Computed values

With HSEsol, we obtain for chalcopyrite AgAlSe2 (space group I-42d) a formation energy from the elements of -0.75 eV atom⁻¹.
With DFT (PBE), we obtain for LiRb2S4V (space group No. 70) a formation energy from the elements of -1.21 eV atom⁻¹.
With r2SCAN+rVV10, we obtain for AlPtV (space group No. 216) a formation energy from the elements of -0.60 eV atom⁻¹.
Calculations on B4C4GdSc (space group No. 83) with r2SCAN meta-GGA yield a formation energy from the elements of -0.47 eV atom⁻¹.
In the lab, CdClHO (P63mc) shows a formation enthalpy of -119 kcal/mol (298 K). Calculations on CdClHO (space group No. 186) with r2SCAN+rVV10 yield a formation energy from the elements of -1.33 eV atom⁻¹.
Calculations on K4Li2TlP3 (space group Fmm2) with r2SCAN+rVV10 yield a formation energy from the elements of -0.47 eV atom⁻¹.
Calculations on Ca2BN2I (space group C2/m) with r2SCAN meta-GGA yield a formation energy from the elements of -1.48 eV atom⁻¹.
With r2SCAN+U, we obtain for HO7Sb2V (space group No. 2) a formation energy from the elements of -1.73 eV atom⁻¹.